Computed values

Task: estimate the DFT-HSE06 result for the (010) surface of Cs2AuCuSe2 in C2/m (10.8 Å film).
Answer: surface energy γ 0.22 J m⁻²

Q: What does HISS give for GaAl3As3Sb(11-20) surface in P3m1, no. 156 (4.1 Å thick) (remark: doubtful: it includes the strain energy of another functional's geometry)?
A: The surface energy γ is 0.57 J m⁻².